Task: estimate the DFT (LDA) result for a neutral oxygen interstitial in MoN (P63/mmc, no. 194) (supercell of 32 atoms, under nitrogen-rich conditions) (remark: doubtful: it includes the strain energy of another functional's geometry).
Answer: formation energy 1.2 eV

Q: What does DFT (LDA) give for a tin-for-gallium substitution in InGaAl2O6 (R3, no. 146) (1/4 substitution) (remark: doubtful: it includes the strain energy of another functional's geometry)?
A: The substitution energy is 2.5 eV.

Q: What does DFT-PBEsol give for ScNbGa2 (P4/mmm, no. 123)?
A: The volume is 17 Å³/atom.

Task: estimate the DFT-PBE result for neutral antisite platinum on the nickel sublattice (next to 1 Co, 4 Fe and 7 Pt) in Fe3CoPt5Ni3 (P2/m, no. 10) (24-atom simulation cell).
Answer: mean outward shift of the defect site's first shell of neighbours 0.039 Å and largest shift of a host atom 0.070 Å

Q: What does DFT-PBEsol give for Si4Ge3C (P-43m, no. 215)?
A: The density of states within about 0.4 eV of the Fermi level is 0.112 states/eV per atom.

Q: What does DFT-PBEsol give for a (10-10)-oriented wurtzite BeO surface (P63mc, no. 186) (t_film = 18.7 Å)?
A: The surface energy is 1.5 J/m2.

Q: What does PBE+D3(BJ) give for a (100)-oriented Rb2S3 surface (Cmc21, no. 36) (t_film = 7.4 Å)?
A: The theoretical smallest direct gap is 1.729 eV.

Q: What does PBE+D3(BJ) give for an antimony-for-titanium substitution in TiSnS2Se2 (P3m1, no. 156) (1/4 substitution)?
A: The substitution energy is 3.0 eV.

Q: What does r2SCAN+rVV10 give for an ultrathin sheet of H2CrO2 (Cmc21, no. 36) (1-layer slab) (remark: not the ground state)?
A: The height between the outermost atoms is 6.139 Å, the lattice constant a is 3.063 Å and the lattice constant b is 5.304 Å.

Q: What does SCAN give for a vanadium-for-titanium substitution in Hf3TiN4 (Pm-3m, no. 221) (1/4 substitution) (remark: doubtful: the run may have ended in a false, metastable or unconverged electronic or spin state)?
A: The density of states within about 0.4 eV of the Fermi level is 0.395 states/eV per atom, the net spin moment of the cell is 0.017 μB and the largest spin moment on one atom is 0.004 μB.

Q: What does PET-OMat-S (machine-learned potential) give for Li2NbVF6 (R3)?
A: The highest zone-centre vibration of the computed cell is 468.0 cm⁻¹.

Task: estimate the PBE+D3(BJ) result for an ultrathin sheet of WSSe (P-3m1, no. 164) (2-layer slab).
Answer: electron effective mass 0.57 m_e

Q: What does DFT-PBEsol give for a (001)-oriented Cu2Sb-type Mn2As surface (t_film = 12.6 Å)?
A: The density of states within about 0.2 eV of the Fermi level is 1.058 states/eV per atom, the spin polarisation near the Fermi level is -40.65 % and the largest spin moment on one atom is 3.383 μB.

Task: estimate the DFT-PBEsol result for a (010)-oriented Si3Ge surface (Cc, no. 9) (6.7 Å slab, dangling bonds saturated with H).
Answer: distance between the film's outermost nuclei other than H 4.588 Å and shortest distance between two atoms other than H 2.311 Å

Task: estimate the DFT-PBE result for Mo substituting for Ta in TaNbO5 (Pm) (1 in 4) (remark: doubtful).
Answer: largest spin moment on one atom 0.781 μB

Task: estimate the HSE06@PBE result for a (001)-oriented pyrite-type CdS2 surface (Pa-3, no. 205) (t_film = 15.7 Å).
Answer: ionization potential 5.5 eV

Q: What does rev-vdW-DF2 give for an ultrathin sheet of CoI2 (P-3m1, no. 164) (1-layer slab)?
A: The work function is 4.8 eV.

Q: What does revTPSS give for Si3Ge5 (P-43m, no. 215)?
A: The volume is 22 Å³/atom.

Q: What does PET-OMat-S (machine-learned potential) give for Ti3NbCN3 (R3m)?
A: The formation energy is -1.4 eV/atom.

Q: What does rev-vdW-DF2 give for TaW2MoSe8 (Pmm2, no. 25)?
A: The density of states within about 0.4 eV of the Fermi level is 0.347 states/eV per atom.

Task: estimate the DFT (LDA) result for neutral antisite silicon on the tin sublattice in SnSiC2 (P63mc, no. 186) (32-atom cell, μ_i = μ_i(pure element)) (remark: doubtful: it includes the strain energy of another functional's geometry).
Answer: formation energy -1.7 eV

Task: estimate the DFT-r2SCAN result for a scandium-for-zirconium substitution (4-fold site) in Zr3GeO8 (I-42m, no. 121) (1/6 substitution).
Answer: substitution energy 2.9 eV

Task: estimate the DFT-PBEsol result for a (11-20)-oriented NaBiS2 surface (R-3m, no. 166) (t_film = 8.0 Å).
Answer: mean distance to the nearest neighbour 2.621 Å, distance between the film's outermost nuclei 5.969 Å and shortest distance between two atoms 2.560 Å

Task: estimate the DFT-PBEsol result for a (110)-oriented Fe2PtNi3 surface (P4/mmm, no. 123) (t_film = 3.6 Å).
Answer: surface energy 2.5 J/m2